Simulation summary

MACE-MPA-0+D3(BJ) (machine-learned potential) predicts that rhombohedral ordered Mg0.2Zn0.8O [R3m] has a G_VRH of 41.50 GPa, a VRH Young's modulus of 113.0 GPa, a C11 of 211.5 GPa, a C12 of 107.1 GPa, a C13 of 90.14 GPa and a C33 of 222.7 GPa.
GGA-PBE predicts that a (001)-oriented NaCl-type tin(II) telluride surface (12.8 Å film) has a γ_surf of 0.13 J/m².